compound	symmetry	method	result
AlAsS3	C2/m	r²SCAN+rVV10 shifted to the HSE06 gap	static index of refraction (electronic only) 2.53; electronic part of the relative permittivity (εel) 6.42; real part of the complex refractive index at 589 nm 2.80; Δn (long-wavelength limit) 0.148; birefringence (λ = 589 nm) 0.285; absorption threshold for vertical transitions at α = 1 μm⁻¹ 2.05 eV
HgCd3Se4	Pmn21	r²SCAN+rVV10 shifted to the HSE06 gap	static index of refraction (electronic only) 2.63; electronic part of the relative permittivity (εel) 6.90; real part of the complex refractive index at 589 nm 2.73; Δn (long-wavelength limit) 0.005; birefringence (λ = 589 nm) 0.023; absorption threshold for vertical transitions at α = 1 μm⁻¹ 1.18 eV
Lu4Hf3O12	P-1	r²SCAN shifted to the HSE06 gap	static index of refraction (electronic only) 1.99; electronic part of the relative permittivity (εel) 3.97; real part of the complex refractive index at 589 nm 2.02; Δn (long-wavelength limit) 0.037; birefringence (λ = 589 nm) 0.040; νd 50
CdZnTeSe	P3m1	r²SCAN+rVV10 shifted to the HSE06 gap	static index of refraction (electronic only) 2.66; electronic part of the relative permittivity (εel) 7.09; real part of the complex refractive index at 589 nm 2.78; Δn (long-wavelength limit) 0.056; birefringence (λ = 589 nm) 0.202; absorption threshold for vertical transitions at α = 1 μm⁻¹ 0.83 eV